Computed values

1. reaction H2* → 2 H* on Si-terminated TaSi2(10-12) precovered with 15.7 H per nm², surface cell area 1.53 nm²: rev-vdW-DF2 (remark: the layer has a lower arrangement that the search missed; the surface itself rearranges; counts from the reactant's rearranged layer; the search may have missed a lower arrangement of the layer; DFT didn't follow the whole path) H-H distance in the transition state (breaking bond) 0.78 Å, magnitude of the transition state's imaginary frequency (rigid slab) 485 cm-1, net Bader charge on the adsorbate in the transition state -0.03 e, zero-point correction to the forward barrier 0.08 eV
2. the reaction H2* → 2 H* on Al-terminated Ni2Al3(10-11): rev-vdW-DF2 H-H distance in the transition state (breaking bond) 0.92 Å, magnitude of the transition state's imaginary frequency (rigid slab) 242 cm-1, net Bader charge on the adsorbate in the transition state -0.53 e, zero-point correction to the forward barrier -0.04 eV